At the transition-state theory on RPBE with PBEsol's prefactor level, a single In adatom at an A step (with a square microfacet) of Rh(111) (remark: the same calculation in r2SCAN+rVV10 missed its lab check on barriers) shows a per-path rate constant for hopping along the foot of the step at 25 °C of 1.8e+07 s⁻¹, a per-path rate constant for hopping along the foot of the step at 100 °C of 1.9e+08 s⁻¹, a per-path rate constant for hopping along the foot of the step at 250 °C of 3e+09 s⁻¹ and a per-path rate constant for hopping along the foot of the step at 400 °C of 1.4e+10 s⁻¹.

At the transition-state theory on r²SCAN+rVV10 level, a single platinum adatom at an A-type step, with its square microfacet, on Ir(111) (remark: this method missed its lab check on barriers) shows a per-path rate constant for hopping along the foot of the step at 25 °C of 0.0071 s⁻¹, a per-path rate constant for hopping along the foot of the step at 100 °C of 6.5 s⁻¹, a per-path rate constant for hopping along the foot of the step at 250 °C of 15000 s⁻¹ and a per-path rate constant for hopping along the foot of the step at 400 °C of 1.1e+06 s⁻¹.

At the transition-state theory on RPBE with PBEsol's prefactor level, a single Sb adatom at a B step (with a triangular microfacet) of Pt(111) (remark: the same calculation in r2SCAN+rVV10 missed its lab check on barriers; the program warned about an electronic state) shows a per-path rate constant for hopping along the foot of the step at 25 °C of 10000 s⁻¹, a per-path rate constant for hopping along the foot of the step at 100 °C of 450000 s⁻¹, a per-path rate constant for hopping along the foot of the step at 250 °C of 3.3e+07 s⁻¹ and a per-path rate constant for hopping along the foot of the step at 400 °C of 3.6e+08 s⁻¹.

At the transition-state theory on RPBE with r²SCAN+rVV10's prefactor level, a single Ti adatom at a close-packed step of Ag(100) (remark: the same calculation in r2SCAN+rVV10 missed its lab check on barriers; the adatom is metastable, as it's lower once it enters or rearranges the surface) shows a per-path rate constant for hopping along the foot of the step at 25 °C of 2e+07 s⁻¹, a per-path rate constant for hopping along the foot of the step at 100 °C of 2.2e+08 s⁻¹, a per-path rate constant for hopping along the foot of the step at 250 °C of 3.4e+09 s⁻¹ and a per-path rate constant for hopping along the foot of the step at 400 °C of 1.6e+10 s⁻¹.

At the transition-state theory on r²SCAN+rVV10 with RPBE's prefactor level, a single Mo adatom at a B step (with a triangular microfacet) of fcc Co(111) (remark: this method missed its lab check on barriers; the adatom is metastable, as it's lower once it enters or rearranges the surface; functionals disagree on its spin; only a scale, as the barrier is under 3 kT) shows a per-path rate constant for hopping along the foot of the step at 250 °C of 7.4e+10 s⁻¹ and a per-path rate constant for hopping along the foot of the step at 400 °C of 1.4e+11 s⁻¹.

At the transition-state theory on PBEsol level, a single W adatom at an A step (with a square microfacet) of Zn(0001) (remark: the same calculation in r2SCAN+rVV10 missed its lab check on barriers; the adatom is metastable, as it's lower once it enters or rearranges the surface; the adatom is partly embedded, or the surface buckles under it; probably depends on the cell's size; the prefactor is assumed, and may be tenfold off) shows a per-path rate constant for hopping along the foot of the step at 25 °C of 1.5e-08 s⁻¹, a per-path rate constant for hopping along the foot of the step at 100 °C of 0.00026 s⁻¹, a per-path rate constant for hopping along the foot of the step at 250 °C of 19 s⁻¹ and a per-path rate constant for hopping along the foot of the step at 400 °C of 10000 s⁻¹.

At the transition-state theory on PBEsol with r²SCAN+rVV10's prefactor level, a lone Al adatom at a step of Au(100) whose edge runs along a close-packed row (remark: the same calculation in r2SCAN+rVV10 missed its lab check on barriers) shows a per-path rate constant for hopping along the foot of the step at 25 °C of 25 s⁻¹, a per-path rate constant for hopping along the foot of the step at 100 °C of 5000 s⁻¹, a per-path rate constant for hopping along the foot of the step at 250 °C of 2.1e+06 s⁻¹ and a per-path rate constant for hopping along the foot of the step at 400 °C of 5.9e+07 s⁻¹.